AuCu3-type ScIn3 in Pm-3m, No. 221 was studied in PBEsol, where its D_calc equals 7.308 g/cc, its mean nearest-neighbour (NN) spacing equals 3.151 Å, its lattice constant a equals 4.456 Å and its mean distance between the indium site and the 12 closest atoms equals 3.151 Å. As measured, it has a = 4.477 Å (Cu3Au type).

Ga3Sb3N4As2 in Cm (on the lattice of Ga3Al3N4As2) was studied in WC, where its DOS within ~0.4 eV of EF equals 0.147 states/eV per atom.